## calcium yttrium sulfide CaYS2 (space group P6_3/mmc)
SG4 results
computed band gap: 0.00 eV

## GaBi3S3Te2Se (space group Pm)
r2SCAN50 results
computed band gap: 3.11 eV

## Sn4Pb4S2Te5Se (space group P2/m)
GGA-PBEsol results
computed band gap: 0.00 eV

## Zr4S7Se (space group Cm)
LDA results
computed band gap: 0.77 eV

## strontium platinum aluminum silicide SrPtAl2Si (space group Fmm2)
HSE results
computed band gap: 0.00 eV

## KMnF3 (space group P21/m), (001) surface, 8.8 Å film
HSEsol results
remark: not the ground state
computed band gap: 3.66 eV

## intermetallic FePt4Pd, (101)-oriented slab, ~11 Å thick, outermost Pt replaced by Au
HSE results
computed band gap: 0.00 eV

## CuLi4NCl2(100) surface (space group Immm), 9.0 Å slab
LDA results
computed band gap: 0.00 eV